First-principles data

Q: What does PBE give for the (010) surface of Pt3Ge (space group C2/m) (11.7 Å film)?
A: The average DOS within approximately ±0.2 eV of the Fermi level is 0.660 states/eV per atom.

Task: estimate the PBE result for Cu (space group Fm-3m).
Answer: average DOS within approximately ±0.2 eV of the Fermi level 0.283 states/eV per atom and Fermi-surface average of vF 11.79 10⁵ m/s

Q: What does r²SCAN+SOC give for the (100) surface of Ge2SiC (space group Pmn21) (7.7 Å film)?
A: The average DOS within approximately ±0.2 eV of the Fermi level is 0.237 states/eV per atom.

Q: What does PBE give for AgInSe2 (AISe) (space group P4/nmm, no. 129)?
A: The average DOS within approximately ±0.2 eV of the Fermi level is 0.289 states/eV per atom.

Task: estimate the r²SCAN result for the (001) facet of In (indium metal) (space group I4/mmm, no. 139) (t_film = 15.7 Å).
Answer: average DOS within approximately ±0.2 eV of the Fermi level 0.451 states/eV per atom

Q: What does vdW-DF give for Ag2CuSn (space group Pmn21)?
A: The average DOS within approximately ±0.2 eV of the Fermi level is 0.266 states/eV per atom.

Q: What does LDA give for HoN (holmium(III) nitride) (space group Fm-3m, no. 225) (remark: doubtful)?
A: The average DOS within approximately ±0.2 eV of the Fermi level is 5.050 states/eV per atom and the spin polarization near the Fermi level is -98.98 %.

Q: What does LDA give for a 2H-metallic silver(0001) slab (t_film = 11.8 Å)?
A: The average DOS within approximately ±0.2 eV of the Fermi level is 0.291 states/eV per atom.

Q: What does PBE+D3(BJ) give for GeSe2 (germanium(IV) selenide) (space group P-3m1, no. 164)?
A: The average DOS within approximately ±0.2 eV of the Fermi level is 0.286 states/eV per atom and the Fermi-surface average of vF is 3.344 10⁵ m/s.

Q: What does LDA (VWN) give for FeB-type titanium monoboride?
A: The average DOS within approximately ±0.2 eV of the Fermi level is 0.508 states/eV per atom.

Q: What does PBEsol give for the (100) surface of IrO2 (space group P42/mnm) (11.4 Å film)?
A: The average DOS within approximately ±0.2 eV of the Fermi level is 0.829 states/eV per atom.

Q: What does LDA give for a sheet of ZrMo2S6 (space group Cm) (1 layer)?
A: The average DOS within approximately ±0.2 eV of the Fermi level is 0.576 states/eV per atom.

Q: What does r²SCAN give for a TaW2(10-10) slab (space group P-3m1, no. 164) (t_film = 11.8 Å)?
A: The average DOS within approximately ±0.2 eV of the Fermi level is 0.635 states/eV per atom.

Task: estimate the LDA result for alpha′-Ag3In (space group Pm-3m, no. 221) (remark: doubtful).
Answer: average DOS within approximately ±0.2 eV of the Fermi level 0.319 states/eV per atom

Q: What does rev-vdW-DF2 give for a two-dimensional structure of 1T-chromium ditelluride (space group P-3m1, no. 164) (1 ML)?
A: The average DOS within approximately ±0.2 eV of the Fermi level is 0.631 states/eV per atom, the spin polarization near the Fermi level is 68.49 % and the largest atomic spin magnetic moment is 2.675 Bohr magnetons.

Q: What does rSCAN give for a (110) thin film of NbRh (approximately 8 Å thick)?
A: The average DOS within approximately ±0.2 eV of the Fermi level is 1.102 states/eV per atom.

Task: estimate the PBEsol result for the (001) surface of orthorhombic NiGe (space group Pnma) (11.5 Å film).
Answer: average DOS within approximately ±0.2 eV of the Fermi level 0.469 states/eV per atom

Task: estimate the PBEsol result for the (001) surface of TiGeSi (space group C2/c) (8.6 Å film).
Answer: average DOS within approximately ±0.2 eV of the Fermi level 0.861 states/eV per atom

Q: What does PBE give for PdNiSi2 (space group Pmn21)?
A: The average DOS within approximately ±0.2 eV of the Fermi level is 0.308 states/eV per atom, the G_Hill is 64.69 GPa and the Hill Young's modulus EH is 170.6 GPa.

Q: What does PBE give for an AlCu(100) slab (space group C2/m, no. 12) (t_film = 4.3 Å)?
A: The average DOS within approximately ±0.2 eV of the Fermi level is 0.256 states/eV per atom.

Q: What does PBE give for a FeCoB2(010) slab (space group Amm2, no. 38) (t_film = 5.7 Å)?
A: The average DOS within approximately ±0.2 eV of the Fermi level is 0.849 states/eV per atom, the spin polarization near the Fermi level is -48.58 % and the largest atomic spin magnetic moment is 2.064 Bohr magnetons.

Q: What does revPBE give for a TiNbSiGe(010) slab (space group Cm, no. 8) (t_film = 5.4 Å)?
A: The average DOS within approximately ±0.2 eV of the Fermi level is 0.579 states/eV per atom.

Task: estimate the PBEsol result for the (110) facet of NiSi2 (nickel disilicide) (space group Fm-3m, no. 225) (t_film = 7.6 Å).
Answer: average DOS within approximately ±0.2 eV of the Fermi level 0.266 states/eV per atom

Q: What does PBEsol give for W3Mo (space group R-3m, no. 166)?
A: The average DOS within approximately ±0.2 eV of the Fermi level is 0.498 states/eV per atom and the Fermi-surface average of vF is 7.559 10⁵ m/s.

Task: estimate the PBEsol result for ε-FeSi-type nickel monosilicide.
Answer: average DOS within approximately ±0.2 eV of the Fermi level 0.329 states/eV per atom

Task: estimate the PBEsol result for an InAuCuSb(11-20) slab (space group P3m1, no. 156) (t_film = 8.6 Å).
Answer: average DOS within approximately ±0.2 eV of the Fermi level 0.541 states/eV per atom

Q: What does LDA give for a Mn2SiGe(100) slab (space group P21, no. 4) (t_film = 13.8 Å)?
A: The average DOS within approximately ±0.2 eV of the Fermi level is 0.747 states/eV per atom, the spin polarization near the Fermi level is -24.38 % and the largest atomic spin magnetic moment is 2.679 Bohr magnetons.

Task: estimate the PBE result for the (001) surface of NiAsSe (space group P213) (11.8 Å film).
Answer: average DOS within approximately ±0.2 eV of the Fermi level 0.493 states/eV per atom

Q: What does PBEsol give for a ReFe3(0001) slab (space group P63/mmc, no. 194) (t_film = 6.0 Å) (remark: doubtful)?
A: The average DOS within approximately ±0.2 eV of the Fermi level is 1.350 states/eV per atom.

Q: What does PBEsol give for the (010) surface of CoFe (space group Cmmm) (11.9 Å film)?
A: The average DOS within approximately ±0.2 eV of the Fermi level is 0.920 states/eV per atom, the spin polarization near the Fermi level is -64.60 % and the largest atomic spin magnetic moment is 2.820 Bohr magnetons.

Q: What does LDA give for a Fe3Ge(0001) slab (space group P63/mmc, no. 194) (t_film = 6.1 Å)?
A: The average DOS within approximately ±0.2 eV of the Fermi level is 1.151 states/eV per atom, the spin polarization near the Fermi level is 3.55 % and the largest atomic spin magnetic moment is 1.852 Bohr magnetons.

Q: What does r²SCAN give for a Hf3Ge2(100) slab (space group P4/mbm, no. 127) (t_film = 7.1 Å)?
A: The average DOS within approximately ±0.2 eV of the Fermi level is 0.977 states/eV per atom.